DFT results

(112̄3) intermetallic MnFeGa surface (space group P6₃/mmc, hexagonal); r2SCAN meta-GGA; surface energy σ: 1.68 J/m²